{"compound": "MnIn2Se3S", "space_group": "P1", "method": "r²SCAN+rVV10", "remark": "without LO-TO splitting", "highest phonon wavenumber at q = 0 (without LO–TO splitting) [cm^-1]": 301}
{"compound": "YbBi₂O₄Br", "space_group": "No. 123", "method": "r2SCAN", "Yb-projected mean phonon frequency [cm^-1]": 124, "Bi-projected mean phonon frequency [cm^-1]": 115, "O-projected mean phonon frequency [cm^-1]": 395, "Br-projected mean phonon frequency [cm^-1]": 86}
{"compound": "LaNiIn₄", "space_group": "No. 63", "method": "r2SCAN", "one-dimensional r.m.s. amplitude of vibration of lanthanum atoms at 298 K [Å]": 0.093, "one-dimensional r.m.s. amplitude of vibration of nickel atoms at 298 K [Å]": 0.094, "one-dimensional r.m.s. amplitude of vibration of indium atoms at 298 K [Å]": 0.100}
{"compound": "ZnNiPtO₄", "space_group": "No. 74", "method": "r²SCAN+U and HSE06", "maximum polar LO phonon wavenumber [cm^-1]": 675}
{"compound": "AgInZrS₄", "space_group": "No. 74", "method": "r2SCAN", "one-dimensional r.m.s. amplitude of vibration of silver atoms at 0 K [Å]": 0.049, "one-dimensional r.m.s. amplitude of vibration of indium atoms at 0 K [Å]": 0.045, "one-dimensional r.m.s. amplitude of vibration of zirconium atoms at 0 K [Å]": 0.046, "one-dimensional r.m.s. amplitude of vibration of sulfur atoms at 0 K [Å]": 0.053}
{"compound": "La2OSeF2", "space_group": "R-3m", "method": "r2SCAN", "position of the strongest Raman peak [cm^-1]": 315, "area fraction of the most intense Raman line in per cent": 27, "scattering efficiency of the strongest Raman line [×10⁻⁹ per cm per sr]": 130, "Raman efficiency (total) [×10⁻⁹ per cm per sr]": 460, "average electronic contribution to the dielectric constant": 4.55}
{"compound": "hexagonal Li2O2", "space_group": "P63/mmc", "method": "r2SCAN", "maximum polar LO phonon wavenumber [cm^-1]": 705}
{"compound": "SrHgGeSe₄", "space_group": "No. 40", "method": "r²SCAN and r²SCAN+rVV10", "ε_inf": 6.77, "phonon contribution to the static permittivity": 6.94, "refractive index": 2.60, "double refraction": 0.469, "sub-gap reflectivity R": 0.198, "electronic polarizability [Å³ per formula unit]": 30.5}